Simulation summary

interstitial carbon at the commensurate interface between C54-phase TiSi₂(001) and nitrogen-terminated TiN(111), one solute atom per 1.38 nm², matched at 7:19 surface cells, rotated by 4.2°, TiN strained by -3.1% and -3.6%, with a the shortest axis and c the longest / r²SCAN (remark: not checked against measurements; an idealized interface, with no sites tried inside the TiN; may depend strongly on the coverage; the host has moments that may be an artifact; the conductor would break within itself first; the fracture surfaces are metastable) / free-surface segregation energy from an interstitial site in bulk TiSi2 (negative if bound) (solute on the TiN fracture surface) -2.18 eV